DFT results

Calculations on TiSiN2O in Cm with PBEsol yield a mean bond length between the Ti site and its 4 nearest neighbours of 1.926 Å.
With PBEsol, we obtain for SnTi2O6 in C2 a mean bond length between the Ti site and its 4 nearest neighbours of 1.806 Å.
Calculations on Mg2GeTiO6 in Cc with r2SCAN yield a mean bond length between the Ti site and its 4 nearest neighbours of 1.817 Å.
Calculations on GeTi2O6 in C2 with PBE yield a mean bond length between the Ti site and its 4 nearest neighbours of 1.821 Å.